We ran optB86b-vdW on (SF3)(BF4) (R3) and found that its calculated E_g (direct) is 5.47 eV.